Calculated properties

## TiWP4 (space group Cm)
r²SCAN, with independent particles results
film's extinction coefficient k at 365 nm: 2.18
film's refractive index n at 365 nm: 4.01

## Ta2W3Ge2Si8 (space group I4/mmm)
r²SCAN+rVV10, with independent particles results
film's extinction coefficient k at 365 nm: 2.59
film's refractive index n at 365 nm: 3.97

## Zr6Re2Os (space group Cmcm)
r²SCAN, with independent particles results
film's extinction coefficient k at 365 nm: 3.34
film's refractive index n at 365 nm: 3.28

## Ir2WO6 (space group P321)
r²SCAN+U with the gap of HSE06, with independent particles results
film's extinction coefficient k at 365 nm: 1.61
film's refractive index n at 365 nm: 3.58